Crystal & Space group & System & Method & Result \\
\hline
La2Cd3As4 & P3m1 & - & r²SCAN & mass per unit volume 6.22 g/cm³; decomposition energy ΔEd (compound minus competing phases) -1 meV/atom; cohesive energy per atom 3.45 eV/atom \\
YMn₆GaGe₅ & P6̄m2, #187 & - & r²SCAN & net spin moment 0.00 μB per atom \\
Mn₂NiSi₆ & Pmmm, #47 & - & r²SCAN & mass per unit volume 4.90 g/cm³; decomposition energy ΔEd (compound minus competing phases) 49 meV/atom; cohesive energy per atom 4.56 eV/atom; Fermi-level density of states 0.21 per eV per atom \\
LiWS₂ & P1̄, #2 & - & r²SCAN & shear modulus 57.7 GPa; Young's modulus 143 GPa \\
Li₃Sr₂NbN₄ & C2/c, #15 & - & r²SCAN & computed minimum direct energy gap 3.19 eV \\
Gd₂Ga₉ & P6̄2m, #189 & - & r²SCAN & shear modulus 24 GPa; Young's modulus 65 GPa \\
defect pyrochlore PbTcO₃ & - & - & r²SCAN & atomic volume 13.9 Å³ per atom \\
Ba3ZnON2 & P4/mmm & - & HSE & computed minimum direct energy gap 1.31 eV; mass per unit volume 5.61 g/cm³; decomposition energy ΔEd (compound minus competing phases) 10 meV/atom \\
CaCu₂F₈ & I422, #97 & - & r²SCAN & K0 39 GPa \\
La₂AlO₃N & I4mm, #107 & - & HSE & computed minimum direct energy gap 2.20 eV \\
CsLi3Hg2S4 & P3m1 & - & r2SCAN+rVV10 & heat of formation -0.96 eV/atom \\
Ta₂NbB₆ & P6/mmm, #191 & - & r²SCAN & heat of formation -0.71 eV/atom \\
CsRbO & R3m, #160 & - & r2SCAN+rVV10 & atomic volume 29.4 Å³ per atom \\
RhOF & P4₂/m, #84 & - & r²SCAN & computed band gap Eg 0.31 eV \\
YTh2SiN5 & P4/ncc & gap: G0W0, wavelength: 589, thickness: 500 & r2SCAN with independent particles and G0W0's gap, at long wavelengths & n(0) (IPA) 2.60; static birefringence Δn (IPA) 0.039 \\
Ba₄HgZnP₄ & Cm, #8 & - & r2SCAN+rVV10 & mass per unit volume 5.19 g/cm³; cohesive energy per atom 3.59 eV/atom \\